At the r2SCAN level, zinc-blende AlP [F-43m] (+3% biaxial strain in the (111) plane) shows a n$_∞$ (orientational average) of 2.725 and a double refraction (n$_e$ − n$_o$) of -0.051. Experiment gives unstrained AlP (zincblende, F-43m) a refractive index of 3 (at 500 nm).

According to PBEsol+U+D3(BJ)-ATM, ZnV$_2$O$_6$ [C2] has a n$_∞$ (orientational average) of 2.126.